formula  case  functional  remark  result
T-phase (P4mm) PbZr0.5Ti0.5O3 (001) layer between two grounded Ag (001) contacts  16 cation planes thick, ending in (Zr,Ti)O2 below and PbO above, ordered alloy, fcc Ag strained to fit the film, single domain, polarized away from the top interface  RPBE on r2SCAN+rVV10 geometries  not checked against measurements; an interface reacted; a band edge may be pinned at the Fermi level  out-of-plane electric field Ez inside the film (negative if antiparallel to P) -3.9 MV/cm
T-phase (P4mm) PbZr0.5Ti0.5O3 (001) layer between two grounded Al (001) contacts  16 cation planes thick, ending in (Zr,Ti)O2 below and PbO above, ordered alloy, fcc Al strained to fit the film, abrupt single-domain model, polarized away from the top interface  r2SCAN+rVV10  not checked against measurements  out-of-plane electric field Ez inside the film (negative if antiparallel to P) -1.8 MV/cm
ferroelectric Pca2_1 HfO2(001) film sandwiched between Al(111) electrodes under short-circuit conditions  8 cation planes thick, fcc Al strained to fit the film, abrupt single-domain model, polarization counted from cubic fluorite  LDA on r2SCAN+rVV10 geometries  not checked against measurements; the electrode is strained by up to 7.3%  out-of-plane electric field Ez inside the film (negative if antiparallel to P) 1.2 MV/cm
a shorted capacitor of polar (Pca21) ZrO2 (001) between Ta(110) electrodes  8 cation planes thick, bcc Ta strained to fit the film, abrupt single-domain model, polarization counted from cubic fluorite  LDA on r2SCAN+rVV10 geometries  not checked against measurements  out-of-plane electric field Ez inside the film (negative if antiparallel to P) 2.4 MV/cm
shorted capacitor of monoclinic (P21/c) HfO2 (001) between Ta-ended TaN(111) electrodes  8 cation planes thick, clamped to the polar phase's lattice, twofold axis a along the polar phase's long axis, rock-salt TaN strained to fit the film, abrupt single-domain model  r2SCAN+rVV10  not checked against measurements  magnitude of the out-of-plane electric field in the film 0.0 MV/cm
ferroelectric Pca2_1 ZrO2(001) film sandwiched between W(110) electrodes under short-circuit conditions  8 cation planes thick, bcc W strained to fit the film, abrupt single-domain model, polarization counted from cubic fluorite, with 1/2 F added for each outermost cation at its top interface, polarized away from the top interface  LDA on r2SCAN+rVV10 geometries  not checked against measurements  out-of-plane electric field Ez inside the film (negative if antiparallel to P) 3.0 MV/cm
orthorhombic (Pca2_1) Hf0.5Zr0.5O2(001) ferroelectric capacitor with O-terminated RuO2(100) electrodes at zero bias  8 cation planes thick, ordered alloy, rutile RuO2 strained to fit the film, abrupt single-domain model, polarization counted from cubic fluorite, with 1/2 O removed and 1/2 N added for each outermost cation at its top interface, polarized toward the top interface  TASK on r2SCAN+rVV10 geometries  not checked against measurements; an electrode reconstructed; the film became distorted at an interface  out-of-plane electric field Ez inside the film (negative if antiparallel to P) -11.7 MV/cm
short-circuited TiN(111)/wz-Al0.67Sc0.33N(0001)/TiN(111) heterostructure with each electrode terminated by its Ti plane  8 cation planes thick, ordered alloy with zigzag chains of the rarer cation, rock-salt TiN strained to fit the film, abrupt single-domain model, with Pt in place of the metal of the electrode's first plane at its top interface, polarized away from the top interface  PBEsol on r2SCAN+rVV10 geometries  not checked against measurements; the electrode is strained by up to 5.6%; an electrode reconstructed  out-of-plane electric field Ez inside the film (negative if antiparallel to P) 0.0 MV/cm